DFT results

At the r²SCAN level, a-InGaZnO4 with interstitial O (Q = -1, O coordination: 1 × Ga at 1.89 Å, 2 × In at 2.14, 2.24 Å) (remark: a learned potential made the glass) shows an atoms-in-molecules (AIM) charge on that oxygen atom of -1.04 e.

According to r²SCAN, interstitial O in amorphous In-Ga-Zn oxide (In:Ga:Zn = 2:3:1) (charge -1, with O bonded to Ga at 1.93 Å, Ga at 2.06 Å, Ga at 2.13 Å, In at 2.62 Å) (remark: a learned potential made the glass) has an atoms-in-molecules (AIM) charge on that oxygen atom of -1.05 e.

At the r²SCAN level, O_i defect in amorphous In-Ga oxide, cation ratio In:Ga = 1:5 (charge -1, with O bonded to Ga at 1.89 Å, In at 2.16 Å) (remark: a learned potential made the glass) shows an atoms-in-molecules (AIM) charge on that oxygen atom of -0.85 e.

At the r²SCAN level, O_i defect in amorphous In-Zn oxide, cation ratio In:Zn = 5:1 (q = -1, d(O–In) = 2.10, 2.17, 2.29 Å) (remark: a learned potential made the glass; a lower form of another sort isn't counted) shows an atoms-in-molecules (AIM) charge on that oxygen atom of -0.87 e.